Computed values

MS0 run on Ruddlesden-Popper Ba2ZrO4 (space group I4/mmm), titanium dopant on a zirconium site (Ti_Zr), 1 out of 5 (remark: doubtful: it includes the strain energy of another functional's geometry) finished: energy of substitution = 0.76 eV
r2SCAN run on Ba3IrC3N3(0001) (space group P63/m), film thickness 11.4 Å finished: γ_surf = 0.60 J/m^2
HSE06 run on GeSiCSn (space group I212121), neutral Ge-on-Sn antisite, 32-atom cell finished: computed max. energy gap near EF = 1.008 eV, computed E_LUMO − E_HOMO = 1.008 eV
r2SCAN run on LaYAgZn (space group F-43m), (110) surface, 7.7 Å film finished: mean distance to the closest neighbouring atom = 3.061 Å, film thickness (nucleus to nucleus) = 5.478 Å, minimum distance between any two atoms = 2.999 Å
r2SCAN+rVV10 run on SrNi4O8 (space group R-3m), germanium dopant on an oxygen site (Ge_O) (site 2 of 2), 1 out of 16 (remark: doubtful: it includes the strain energy of another functional's geometry) finished: energy of substitution = 0.09 eV
HSE06 run on HfTi3C2As2(11-20) (space group P3m1), film thickness 6.4 Å finished: computed energy band gap = 0.00 eV
HSE06+D3(BJ) run on TiMo3S5Se3 (space group Cm), indium dopant on a molybdenum site (In_Mo) (site 3 of 3), 1 out of 6 finished: energy of substitution = 3.65 eV
r2SCAN run on Ag4CuAl3 (space group P2/m) finished: lattice constant a = 4.871 Å, length of lattice vector b = 2.860 Å, c-axis lattice parameter = 9.047 Å
optB88-vdW run on GaAlAs2 (space group P-3m1), zinc dopant on a gallium site (Zn_Ga), 1 out of 9 (remark: doubtful) finished: DOS within ~0.4 eV of EF = 0.395 states/eV per atom
vdW-DF2 run on RbLiCrO4 (space group P63), zinc dopant on a lithium site (Zn_Li), 1 out of 6 (remark: doubtful: it includes the strain energy of another functional's geometry) finished: energy of substitution = 2.45 eV
PBEsol run on GdCu4In (space group F-43m), neutral Gd vacancy, 24-atom cell finished: average outward movement of the atoms coordinating the defect site = -0.080 Å, maximum host-atom displacement Δr_max = 0.330 Å
optPBE-vdW run on HfZrTiTeSe5 (space group Cm) (remark: doubtful: it includes the strain energy of another functional's geometry) finished: ΔEf = -1.20 eV/atom
PET-OMat-S (machine-learned potential) run on Ti2Ir (space group I4/mmm) finished: ΔEf = -0.71 eV/atom
HSE06 run on NaBH4 (sodium tetrahydridoborate) (space group P42/nmc) finished: computed energy band gap = 7.64 eV
vdW-DF3-opt1 run on TiBi2(100) (space group Fddd), film thickness 8.6 Å finished: DOS within ~0.2 eV of EF = 0.856 states/eV per atom
HSE06 run on Ru2Ir2CuAl3(11-20) (space group R-3m), film thickness 4.2 Å finished: vacuum work function = 4.93 eV
PET-OMat-S (machine-learned potential) run on Fe6CoPd3Ni2 (space group P4mm) finished: Hill shear modulus = 69.57 GPa, Hill-averaged Young's modulus = 171.6 GPa, elastic constant C11 = 212.1 GPa, elastic constant C12 = 6.22 GPa, elastic constant C13 = 90.36 GPa, elastic constant C33 = 180.4 GPa
r2SCAN run on CdNiF4(010) (space group Cmmm), film thickness 10.4 Å finished: magnetization M = 0.33 Bohr magnetons per atom
DSH+SOC run on Ti3Si5C8 (space group R3m), germanium dopant on a silicon site (Ge_Si) (site 1 of 5), 20% Ge doping finished: computed max. energy gap near EF = 1.526 eV, computed E_LUMO − E_HOMO = 1.526 eV
LDA run on RhPd3As8 (space group R-3), (0001) surface, 10.4 Å film (remark: doubtful: it includes the strain energy of another functional's geometry) finished: γ_surf = 1.36 J/m^2
PBEsol run on Li2UN2(11-20) (space group P-3m1), film thickness 8.6 Å finished: magnetization M = 0.39 Bohr magnetons per atom
OFR2 run on TaNb3Pt4Si4 (space group Pm) (remark: doubtful: it includes the strain energy of another functional's geometry) finished: mixing enthalpy with respect to Pnma NbPtSi and Pnma TaPtSi = -1.333 meV/atom
PBEsol run on Mo4Fe3 (space group Cmmm), neutral molybdenum vacancy defect (Vac_Mo) (14-fold site), supercell of 42 atoms (remark: doubtful: the cells may be in different spin or electronic states, so their differences needn't come from the stated change) finished: DOS within ~0.4 eV of EF = 1.062 states/eV per atom, electron spin polarization in an energy window around EF = -7.25 %, total magnetization of the cell = 15.83 μ_B, maximum local spin moment = 1.210 μ_B
r2SCAN run on HfTaGe (space group I4/mmm), lead dopant on a germanium site (Pb_Ge), 1 out of 10 finished: DOS within ~0.4 eV of EF = 0.423 states/eV per atom
r2SCAN+rVV10 run on Ru5CuAl6 (space group Immm), neutral oxygen at an interstitial site (O_i), supercell of 24 atoms finished: DOS within ~0.4 eV of EF = 0.399 states/eV per atom
AM05 run on Pb7S2Se2Te3 (space group P-1) (remark: doubtful) finished: effective mass of electrons = 0.14 m_0
r2SCAN run on MgPdAu6 (space group I4/mmm), (100) surface, 10.0 Å film (remark: doubtful) finished: DOS within ~0.2 eV of EF = 0.325 states/eV per atom
r2SCAN+D3(BJ) run on MgHfAs2(11-20) (space group R-3m), film thickness 11.4 Å finished: E_vac − E_CBM = 4.35 eV
MACE-MPA-0+D3(BJ) (machine-learned potential) run on Rb6Tl3AsP2 (space group C2) finished: isotropic aggregate VS = 1.139 km s⁻¹, θD^el = 114.8 K
HSE06 run on RbTi5Se8 (space group C2/m), neutral selenium vacancy defect (Vac_Se) (site 3 of 4), supercell of 28 atoms finished: DOS within ~0.4 eV of EF = 0.272 states/eV per atom
LDA run on Sc2ZrAlC (space group P4/mmm), neutral scandium vacancy defect (Vac_Sc), supercell of 30 atoms finished: DOS within ~0.4 eV of EF = 0.428 states/eV per atom
HSEsol run on CdHg2SeO6 (space group P-1) finished: computed energy band gap = 2.60 eV